DFT results

| compound | space group | method | result |
|---|---|---|---|
| AgBiP2O7 | P21/c | r2SCAN | per-atom electron population of the occupied P(3p) states 1.1; P 3p-band center vs. VBM (occupied states) -6.26 eV; per-atom electron population of the occupied O(2p) states 5.0; O 2p-band center vs. VBM (occupied states) -3.92 eV |
| BaIr4In2Sn4 | I-42m | r2SCAN | per-atom electron population of the occupied Ba(5p) states 5.9; Ba 5p-band center vs. VBM (occupied states) -13.14 eV; per-atom electron population of the occupied Ir(5d) states 8.2; Ir 5d-band center vs. VBM (occupied states) -2.52 eV; per-atom electron population of the occupied In(5s) states 1.3; In 5s-band center vs. VBM (occupied states) -5.43 eV |
| gadolinium fluoride sulfate | Pnma | r2SCAN | per-atom electron population of the occupied O(2p) states 4.8; O 2p-band center vs. VBM (occupied states) -2.68 eV; per-atom electron population of the occupied F(2p) states 5.6; F 2p-band center vs. VBM (occupied states) -2.19 eV |
| BaPdCuGe2 | I-4m2 | r2SCAN | per-atom electron population of the occupied Ge(4s) states 1.6; barycentre of the filled part of the Ge 4s band referenced to the Fermi energy -8.42 eV; per-atom electron population of the occupied Ge(4p) states 3.2; barycentre of the filled part of the Ge 4p band referenced to the Fermi energy -2.62 eV |
| NiRhZnIn | Pmmm | r2SCAN | per-atom electron population of the occupied Ni(3d) states 9.0; barycentre of the filled part of the Ni 3d band referenced to the Fermi energy -1.57 eV; per-atom electron population of the occupied Rh(4d) states 8.6; barycentre of the filled part of the Rh 4d band referenced to the Fermi energy -2.48 eV; per-atom electron population of the occupied Zn(3d) states 10; barycentre of the filled part of the Zn 3d band referenced to the Fermi energy -7.35 eV |
| La6Sn2BiTe3 | C2/m | r2SCAN+rVV10 | per-atom electron population of the occupied La(5d) states 2.0; barycentre of the filled part of the La 5d band referenced to the Fermi energy -2.39 eV; per-atom electron population of the occupied La(4f) states 0.1; barycentre of the filled part of the La 4f band referenced to the Fermi energy -1.75 eV; per-atom electron population of the occupied Sn(5s) states 1.4; barycentre of the filled part of the Sn 5s band referenced to the Fermi energy -6.73 eV |
| Mg2Zr2Pd3 | R3m | r2SCAN | per-atom electron population of the occupied Zr(4d) states 3.1; barycentre of the filled part of the Zr 4d band referenced to the Fermi energy -2.29 eV; per-atom electron population of the occupied Pd(4d) states 9.3; barycentre of the filled part of the Pd 4d band referenced to the Fermi energy -3.92 eV |
| Ba2La4Sb3N2 | I4/mmm | r2SCAN+rVV10 | per-atom electron population of the occupied Ba(5p) states 5.9; barycentre of the filled part of the Ba 5p band referenced to the Fermi energy -13.97 eV; per-atom electron population of the occupied La(5d) states 1.8; barycentre of the filled part of the La 5d band referenced to the Fermi energy -2.51 eV; per-atom electron population of the occupied La(4f) states 0.2; barycentre of the filled part of the La 4f band referenced to the Fermi energy -1.96 eV |